## Gd3CuO6 (P-1), temperature: 300
Boltzmann equation in r2SCAN+U results
average frequency-normalised phonon broadening at room temperature at the r2SCAN+U level: 2.7 %
relative contribution of phonon coherences to the lattice thermal conductivity at room temperature (BTE, r2SCAN+U): 12.55 %

## Nd2MnPdO6 (P21/c), temperature: 300
Boltzmann equation in r2SCAN+U results
average frequency-normalised phonon broadening at room temperature at the r2SCAN+U level: 2.3 %
off-diagonal share of the phonon thermal conductivity at room temperature (Hubbard-corrected r2SCAN): 9.76 %

## Fe2Ti2O7 (C2/m)
Boltzmann equation in r2SCAN+U results
average frequency-normalised phonon broadening at room temperature at the r2SCAN+U level: 10.1 %

## Cu6CrO8Cl (Fm-3m)
Boltzmann equation in r2SCAN+U results
average frequency-normalised phonon broadening at room temperature at the r2SCAN+U level: 1.9 %

## In3VO6 (Ia-3), temperature: 300
Boltzmann equation in r2SCAN+U results
average frequency-normalised phonon broadening at room temperature at the r2SCAN+U level: 4.9 %
off-diagonal share of the phonon thermal conductivity at room temperature (Hubbard-corrected r2SCAN): 43.1 %